We ran RPBE//rev-vdW-DF2 on Al(CH3CH(CH2)CH3)I adsorbed on Al-terminated θ-CuAl2(001) (remark: the same calculation in rev-vdW-DF2 missed its lab check) and found that its formation energy referenced to solid Al and gas-phase CH<sub>4</sub>, HI and H<sub>2</sub> is 1.66 eV.
We ran RPBE//rev-vdW-DF2 on CH<sub>3</sub>C(C)C(C)CH(ads) on Ru(10-11) (remark: the same calculation in rev-vdW-DF2 missed its lab check) and found that its ΔE<sub>f</sub> [CH<sub>4</sub>(g)/H<sub>2</sub>(g) reference] is 7.22 eV.
When Ni(cyclo[CCHCHCHCH])(NO) adsorbed on Ni-terminated δ-Ni2Si(100) (axes b < a < c) is calculated with optB88-vdW//rev-vdW-DF2 (remark: the same calculation in rev-vdW-DF2 missed its lab check), the formation energy w.r.t. Ni(s) + CH<sub>4</sub>(g) + NH<sub>3</sub>(g) + H<sub>2</sub>O(g) + H<sub>2</sub>(g) is 7.38 eV.
We ran optB88-vdW//rev-vdW-DF2 on Al(CH<sub>3</sub>)<sub>3</sub>Br(ads) on Mo(321) (remark: the same calculation in rev-vdW-DF2 missed its lab check; some starts fell apart, so it may be short-lived) and found that its formation energy referenced to solid Al and gas-phase HBr, CH<sub>4</sub> and H<sub>2</sub> is -1.82 eV.
We ran optB88-vdW//rev-vdW-DF2 on adsorbed Mo(HCl)(NH<sub>2</sub>)Cl on β-phase Mo<sub>2</sub>N(001) with a mixed Mo–N termination (remark: the same calculation in rev-vdW-DF2 missed its lab check; some starts fell apart, so it may be short-lived) and found that its formation energy referenced to solid Mo and gas-phase HCl, NH<sub>3</sub> and H<sub>2</sub> is -2.76 eV.
We ran HSE06 on H_i in a-In-Zn-O (In:Zn = 1:1) (site-averaged, E<sub>F</sub> at the CBM, relative to ½H<sub>2</sub>) (remark: a learned potential made the glass; not checked against measurements; some of its traps are shallow in r2SCAN, and may ionise in a larger cell) and found that its formation energy of the defect in the -1 charge state is 0.82 eV and its energy of formation at charge -1, taking only the hydride form for charge -1 is 1.35 eV.
We ran HISS on a single O<sub>2</sub> molecule in an interstitial position in amorphous 1:2 Ga-Zn oxide (void-edge site that at charge 0 holds end-on triplet O<sub>2</sub>, distal O not bonded to a metal, proximal O 2.48 Å from Zn, E<sub>F</sub> at the conduction band bottom, measured against gas-phase O<sub>2</sub>) (remark: a learned potential made the glass; not checked against measurements, and a related check on crystals missed; without dispersion; one site in one model; includes a lasting rearrangement of the glass) and found that its formation energy of the defect in the 0 charge state is 0.23 eV and its formation energy of the defect in the -2 charge state is -2.11 eV.
When an Rh adatom on the (100) surface of fcc Rh (larger 175-site slab cell, bulk-terminated surface) is calculated with r2SCAN (remark: not checked against measurements; may include the magnetism of the slab's underside; uses lower magnetic states in which it wasn't relaxed), the E<sub>form</sub> vs. bulk is 0.73 eV.